crystal	symmetry	system	functional	remark	electron affinity χ [eV]
ordered PbSn2S1.5Se1.5	P2/m, no. 10	(110) surface plane, 3.6 Å thin film	DFT (r2SCAN)	-	3.99
CsAgBr2	P4/nmm	(100) surface, 10.4 Å film	hybrid DFT (HSE06)	-	2.73
AgLuTe2	P-421m, no. 113	(101) surface plane, 7.7 Å thin film	optPBE-vdW	-	4.02
ordered Zr0.5Ti0.5O2	C2/m, no. 12	(001) surface plane, 14.4 Å thin film	DFT (r2SCAN)	-	3.43
Al4N3P	P3m1	(11-20) surface, 4.9 Å film	optB88-vdW	-	3.82
MgKRbH4	I4mm, no. 107	(100) surface plane, 8.1 Å thin film	sX-LDA	-	0.89
CsInBr3	Fm-3m	(110) surface, 16.1 Å film	DFT (r2SCAN)	-	4.27
ZnKP	P63/mmc, no. 194	(11-20) surface plane, 4.0 Å thin film	hybrid DFT (HSE06)	-	1.31
SnGeSe4	P21/m	sheet, 2 layers	HSE06+D3	-	5.40
Cs2RbScF6	-	(110) film, about 13 Å thick (on the ordered crystal's own axes), with H for the outermost F	HISS+SOC	-	1.20
ZnPS3	R-3, no. 148	nanosheet, number of layers: 4	DFT (LDA)	-	4.23
Bi3CuO6	P2/m, no. 10	(110) surface plane, 12.6 Å thin film	HSEsol	-	4.60
MgLiBN2	I-4m2, no. 119	(100) surface plane, 15.1 Å thin film	HSEsol	-	1.93
V2HfO6	C2/m, no. 12	(110) surface plane, 9.7 Å thin film	DFT (r2SCAN)	-	4.39
Ti3Te4	C2/m, no. 12	(110) surface plane, 7.1 Å thin film	DFT (r2SCAN)	-	4.59
AgF2H	R-3m, no. 166	(11-20) surface plane, 5.5 Å thin film	DFT (r2SCAN)	-	3.56
ordered InP0.5As0.5	Cm, no. 8	(010) surface plane, 10.6 Å thin film	r²SCAN+D3(BJ)-ATM	-	4.04
WYN3	C2/m, no. 12	(010) surface plane, 5.3 Å thin film	hybrid DFT (HSE06)	-	4.23
CsZnBr3	C2/m	(001) surface, 17.4 Å film	hybrid DFT (HSE06)	-	2.00
BaCaPb	P4/nmm	(101) surface, 4.4 Å film	DFT-PBEsol	-	2.31
Mo5S7SeTe2	Cm	sheet, 2 layers	rVV10	doubtful	4.42
ScOCl	-	Te on the Cl site in a sheet, 1 out of 8	HISS	doubtful	5.40
Cu2CrS4	I-42m	sheet, 2 layers	hybrid DFT (HSE06)	-	4.77
PtVTiSe6	Cm, no. 8	nanosheet, thickness 1 layer	rVV10	-	5.18